compound	space group	theory	remark	enthalpy of mixing ΔH_mix from the R3c end members TiAlO₃ and TiGaO₃ [meV atom⁻¹]
rhombohedral GaAlTi₂O₆	No. 146	PBE+U	doubtful: it includes the strain energy of another functional's geometry	3.857